Computed values

B20 CoSi in P213, Co-site In, 1 of 16 replaced by GGA-PBEsol -> ΔE_sub 5.07 eV
Ba2LaTaO6 in R-3, Re substituting for Ta, 1 in 4 by SevenNet-0 (machine-learned potential) -> ΔE_sub 5.31 eV
Li3N in P6/mmm, N-site S, 1 of 8 replaced by GGA-PBEsol -> ΔE_sub -1.13 eV
tetragonal Pt3Al in P4/mbm, Pt-site vanadium (site 1 of 3), 1 of 24 replaced by GGA-PBEsol (remark: doubtful: the cell's symmetry or starting geometry may have kept it from a lower structure) -> ΔE_sub 0.14 eV
InAl5Sb6 in P3m1, In-site Pb, 1 of 4 replaced by r²SCAN -> ΔE_sub 1.26 eV
La8Rh3Co in R-3m, La-site Zr (next to 3 Rh), 1 of 16 replaced by r2SCAN-L (remark: doubtful: it includes the strain energy of another functional's geometry) -> ΔE_sub 0.85 eV
Sc3ZnGa2 in P-3m1, Sn substituting for Ga (site 2 of 3), 1 in 12 by LDA (remark: doubtful: it includes the strain energy of another functional's geometry) -> ΔE_sub 0.12 eV
MgCdHg2Se4 in I-42m, Cd-site Ag, 1 of 4 replaced by r2SCAN+D4 (remark: doubtful: it includes the strain energy of another functional's geometry) -> ΔE_sub 1.98 eV
MgYZn4 in P6/mmm, Mg-site Al, 1 of 6 replaced by r2SCAN+D3(BJ) -> ΔE_sub 0.10 eV
Nb3Mo3CN5 in P3m1, C-site P, 1 of 4 replaced by HSE -> ΔE_sub 2.38 eV
EuIrAl4Si2 in P4/mmm, Ir-site Rh, 1 of 4 replaced by r²SCAN -> ΔE_sub 0.24 eV
In8P4As3Sb in P3m1, As-site Se (site 3 of 3), 1 of 9 replaced by LDA (remark: doubtful: it includes the strain energy of another functional's geometry) -> ΔE_sub 0.05 eV
In4PAsSb2 in P-4m2, Ge substituting for Sb, 1 in 8 by LDA (remark: doubtful: it includes the strain energy of another functional's geometry) -> ΔE_sub 0.67 eV
CoCu7 in P2/m, Au substituting for Cu (site 4 of 5), 1 in 28 by r2SCAN+rVV10 (remark: doubtful: it includes the strain energy of another functional's geometry) -> ΔE_sub 0.03 eV
ZrSn2Se6 in P-3m1, Sb substituting for Se (site 3 of 3), 1 in 24 by r2SCAN+D3(BJ) -> ΔE_sub 1.78 eV
Ba2CaMoO6 in C2/m, S substituting for O (4-fold site), 1 in 18 by r²SCAN -> ΔE_sub 3.10 eV
Ca5In2 in C2/c, In-site Zn, 1 of 8 replaced by GGA-PBEsol -> ΔE_sub 1.09 eV
GeSi5 in P-6m2, Si-site As (site 2 of 5), 1 of 40 replaced by GGA-PBEsol -> ΔE_sub 0.33 eV
PtPdSi in Pm, Pt-site Ga (site 1 of 3), 1 of 12 replaced by r2SCAN+SOC (remark: doubtful: it includes the strain energy of another functional's geometry) -> ΔE_sub 2.04 eV
RuZnSn4 in I4/mcm, Ru-site Cu, 1 of 4 replaced by HSE (remark: doubtful) -> ΔE_sub 2.64 eV
AgCrP2S6 in P2/c, Cd substituting for Ag, 1 in 4 by HSE (remark: not the ground state; doubtful: it includes the strain energy of another functional's geometry) -> ΔE_sub -0.10 eV
YB2C2 in I4/mcm, Y-site Sr, 1 of 8 replaced by optB88-vdW (remark: doubtful: it includes the strain energy of another functional's geometry) -> ΔE_sub 0.77 eV
Sr3Ga2As4 in C2/c, Sr-site Y (6-fold site), 1 of 12 replaced by PET-MAD-S 1.6+D3(BJ) (machine-learned potential) -> ΔE_sub -0.22 eV
monoclinic LiBaPO4, P-site As, 1 of 6 replaced by GGA-PBEsol (remark: doubtful: two programs disagree under PBEsol) -> ΔE_sub 4.20 eV